formula  system  method  remark  result
isolated K⁰–Os⁰ atom pair  lowest electronic state found, the interaction energy over the bare nuclei's repulsion  scalar-relativistic r2SCAN  not checked against measurements  screening function of the repulsive pair potential at 0.3 Å 0.120; screening function of the repulsive pair potential at 0.35 Å 0.0933; screening function of the repulsive pair potential at 0.4 Å 0.0735; screening function of the repulsive pair potential at 0.45 Å 0.0581; screening function of the repulsive pair potential at 0.5 Å 0.0465; screening function of the repulsive pair potential at 0.6 Å 0.0309
isolated Br⁰–Rh⁰ atom pair  lowest electronic state found, the interaction energy over the bare nuclei's repulsion  scalar-relativistic r2SCAN  not checked against measurements  screening function of the repulsive pair potential at 0.9 Å 0.0115; screening function of the repulsive pair potential at 1 Å 0.00788; screening function of the repulsive pair potential at 1.1 Å 0.00535; screening function of the repulsive pair potential at 1.2 Å 0.00360; screening function of the repulsive pair potential at 1.3 Å 0.00239; screening function of the repulsive pair potential at 1.4 Å 0.00155